* Ge5 N8 Si1 (Pm, No. 6): DFT (PBEsol) (remark: doubtful) hole mass (harmonic mean over directions) 5.841 m_e
* Ag2 Cs3 K1 Sb2 (Pm, No. 6): mBJ (remark: doubtful) hole mass (harmonic mean over directions) 2.455 m_e
* Mg4 O6 Pd1 (R-3c, No. 167): r2SCAN meta-GGA hole mass (harmonic mean over directions) 3.058 m_e
* Be2 Mg1 N2 (P-3m1, No. 164): DFT-LDA hole mass (harmonic mean over directions) 0.761 m_e
* Ge1 O8 Si2 Zr1 (P3m1, No. 156): DFT (PBEsol) hole mass (harmonic mean over directions) 2.049 m_e
* GaAl2PAs2 (P3m1), +1.5% uniaxial strain along [0001]: DFT-LDA hole mass (harmonic mean over directions) 0.156 m_e
* Ba1 Ge2 Mg1 O8 Sr2 (P-3m1, No. 164), -3% equibiaxial strain in (0001): PBE+D3(BJ) (remark: doubtful) hole mass (harmonic mean over directions) 1.461 m_e
* Cd5 S3 Se2 (R3m, No. 160): DFT (PBE) hole mass (harmonic mean over directions) 0.240 m_e